Calculated properties

HSE06 hybrid DFT run on monoclinic ZrO2 (P21/c), Mn substituting for Zr, 1 in 8 finished: a = 5.118 Å, unit-cell edge length b = 5.100 Å, lattice parameter c = 5.319 Å, mean distance between the dopant and its 7 nearest neighbours = 2.092 Å, relative variation of the volume per atom = -2.288 %
DFT (PBEsol) run on Nb3Mo5 (No. 229), neutral Mo on the Nb site, in the niobium-rich limit, using a cell of 32 atoms finished: energy of formation = 0.40 eV
r2SCAN meta-GGA run on RhNiCu2 (No. 119) finished: electronic DOS in a window of about ±0.2 eV centered on the Fermi energy = 0.736 states/eV per atom, average band velocity magnitude at EF = 2.739 10⁵ m/s, electron spin polarization in an energy window around EF = -44.26 %, Hill shear modulus = 69.89 GPa, isotropic Young's modulus in the Voigt–Reuss–Hill (VRH) scheme = 187.6 GPa, C11 = 248.6 GPa
BLYP run on SnSiGe2C (No. 8) finished: electronic DOS in a window of about ±0.4 eV centered on the Fermi energy = 0.126 states/eV per atom
DFT (PBEsol) run on ScPt2Ag (No. 139), Zr substitutional on Sc, substituted fraction x = 1/8 finished: ΔE_sub = 0.04 eV
DFT (PBEsol) run on Mg4Se3S (No. 160) finished: Hill shear modulus = 7.65 GPa, isotropic Young's modulus in the Voigt–Reuss–Hill (VRH) scheme = 21.44 GPa, mixing enthalpy with respect to I-43m MgSe and I-43m MgS = 1.655 meV per atom, Poisson's ratio νH in the Hill approximation = 0.402, polycrystalline P-wave velocity = 4.413 km s⁻¹, transverse elastic wave velocity in the polycrystal = 1.787 km s⁻¹
DFT (PBEsol) run on β-Nb2C (No. 162), Ti substitutional on Nb, substituted fraction x = 1/18 finished: ΔE_sub = -0.07 eV
DFT (PBEsol) run on Pu2Rh2In (No. 127), (100) surface, 11.1-Å-thick slab finished: electronic DOS in a window of about ±0.2 eV centered on the Fermi energy = 2.985 states/eV per atom, electron spin polarization in an energy window around EF = 79.60 %, maximum local spin moment = 4.856 μB
r2SCAN meta-GGA run on Cu2CdIn2Se5 (No. 8), (010) surface, 4.1-Å-thick slab finished: average nearest-neighbor distance ⟨dNN⟩ = 2.416 Å, separation of the film's two opposite outermost atomic planes = 3.233 Å, shortest nearest-neighbor distance = 2.353 Å
HSE06 hybrid DFT run on VW3N4 (No. 44), (100) surface, 7.1-Å-thick slab finished: work function = 4.77 eV
r2SCAN meta-GGA run on LaY5As6 (No. 12), neutral native As interstitial, 36-atom simulation cell finished: maximum atomic displacement in the host lattice = 0.569 Å
TM run on Sc4GeS2 (No. 11), Al substitutional on Ge, substituted fraction x = 1/4 (remark: doubtful: it includes the strain energy of another functional's geometry) finished: ΔE_sub = 1.44 eV